{"compound": "NiIr4CuGa2", "space_group": "#123", "method": "r²SCAN", "principal EFG component V_zz at the Ir site [×10²¹ V/m²]": 3.56, "asymmetry parameter of the electric field gradient at Ir": 0.57}
{"compound": "rhombohedral LaAlO3", "space_group": "R-3c", "system": "Sr on La's site next to Sr on La's site", "method": "r²SCAN", "remark": "the host may rearrange around Sr_La–Sr_La(+1)", "(0/+) level relative to the valence band maximum [eV]": 0.00}
{"compound": "YVO3", "space_group": "#14", "method": "r2SCAN+U", "density-of-states mass of conduction electrons [m_0]": 4.8, "effective DOS N_c (T = 300 K) [cm⁻³]": 2.6e+20, "energy separation to the next conduction band of the same spin [eV]": 0.14, "hole effective mass [m_0]": 8.5, "hole density-of-states effective mass [m_0]": 12, "effective density of states for holes at T = 300 K [cm⁻³]": 1.1e+21}
{"compound": "β-B2O3", "space_group": "Cmc21", "system": "holes", "method": "HSE06 + SOC", "600 K Seebeck coefficient when doped to 1e+18 carriers per cubic centimeter [μV/K]": 828, "600 K Seebeck coefficient when doped to 1e+19 carriers per cubic centimeter [μV/K]": 629, "600 K Seebeck coefficient when doped to 1e+20 carriers per cubic centimeter [μV/K]": 431, "600 K Seebeck coefficient when doped to 1e+21 carriers per cubic centimeter [μV/K]": 238}